According to r²SCAN+rVV10, wurtzite Al0.67Sc0.33N with Lu on 2.08% of the cation sites (stress-free, one quasi-random Al31Sc16LuN48 cell) (remark: this method missed its lab check) has a square of the thickness-mode electromechanical coupling factor kt of 21.8 %.
According to HSE, the point defect N_i in ordered Hf0.5Zr0.5O2 [Pc, monoclinic] (ordered phase of the alloy, minimum-energy defect configuration at each q) (remark: the supercell may bias an open shell's anisotropy; not checked against measurements) has an ε(0/-1) − E_VBM at ΔV/V = -1.5% (hydrostatic) of 2.610 eV, an ε(0/-1) − E_VBM at ΔV/V = +1.5% (hydrostatic) of 2.711 eV, an ε(0/-1) − E_VBM at -2% biaxial (001) strain of 2.601 eV, an ε(0/-1) − E_VBM at +2% biaxial (001) strain of 2.701 eV, a (0/-1) charge transition level above the VBM at -1% strain under uniaxial stress along [100] of 2.623 eV and a (0/-1) charge transition level above the VBM at +1% strain under uniaxial stress along [100] of 2.685 eV.